The (001) surface of AuCu2 (I41/amd) (23.0 Å film) was studied in HISS, where its mean density of states in a window of roughly ±0.2 eV centred on EF equals 0.218 states/eV per atom.

Within mBEEF, a (11-20) slab of SrNiSi2 (R3m) (9.7 Å slab) (remark: doubtful) is found to have a mean density of states in a window of roughly ±0.2 eV centred on EF of 0.448 states/eV per atom.